| Compound | Symmetry | Theory | Result |
|---|---|---|---|
| KHg2MnBr8 | P-1 | HSE06 | theoretical minimum direct energy gap 1.40 eV; theoretical band gap in the presence of spin-orbit coupling 1.15 eV |
| Ce2SiO4Te | Pbcm | HSE06 | theoretical minimum direct energy gap 2.92 eV |
| Rb6CdBr8 | Fm-3m | HSE06 | theoretical minimum direct energy gap 4.63 eV; theoretical band gap in the presence of spin-orbit coupling 4.51 eV; theoretical smallest direct gap including spin–orbit coupling (SOC) 4.58 eV |
| Cs2Mo4O13 (dicesium tetramolybdate) | P-1 | r2SCAN | theoretical minimum direct energy gap 3.54 eV |
| NaGeAsO5 | C2/c | HSE06 | theoretical minimum direct energy gap 3.85 eV; theoretical band gap in the presence of spin-orbit coupling 3.85 eV |
| C9H4FeN2O4 | P21/c | HSE06 | theoretical minimum direct energy gap 3.20 eV |
| Na2BiInBr6 | R3 | HSE06 | theoretical minimum direct energy gap 3.02 eV; theoretical band gap in the presence of spin-orbit coupling 1.88 eV; theoretical smallest direct gap including spin–orbit coupling (SOC) 1.89 eV |
| GdNpPO | Pmc21 | r2SCAN | theoretical minimum direct energy gap 0.19 eV; theoretical band gap in the presence of spin-orbit coupling 0.07 eV |
| K2Na2HgP2 | R-3m | HSE06 | theoretical minimum direct energy gap 1.68 eV; theoretical band gap in the presence of spin-orbit coupling 1.66 eV; theoretical smallest direct gap including spin–orbit coupling (SOC) 1.66 eV |
| PbZnP2O7 | P21/c | HSE06 | theoretical minimum direct energy gap 5.86 eV; theoretical band gap in the presence of spin-orbit coupling 5.33 eV; theoretical smallest direct gap including spin–orbit coupling (SOC) 5.35 eV |
| SrCa2SiO | P4/mmm | HSE06 | theoretical minimum direct energy gap 0.15 eV; theoretical band gap in the presence of spin-orbit coupling 0.12 eV; theoretical smallest direct gap including spin–orbit coupling (SOC) 0.12 eV |
| K2NaGaBr4 | P2/m | HSE06 | theoretical minimum direct energy gap 4.20 eV; theoretical band gap in the presence of spin-orbit coupling 4.05 eV |